Formula	Case	Functional	Remark	Enthalpy relative to the separated reactants at 298 K [kJ mol⁻¹]
product complex of the gas-phase protolysis MgCp2 + HI → MgCpI + CpH	2S+1 = 1	r2SCAN-D4//ωB97X-D3(BJ)	not checked against measurements	-78.3
pre-reaction complex of the gas-phase oxidative addition Ru(CH2CHCH2)2 + H2O → RuH(CH2CHCH2)2(OH)	2S+1 = 1	r2SCAN-D4//ωB97X-D3(BJ)	not checked against measurements	-58.6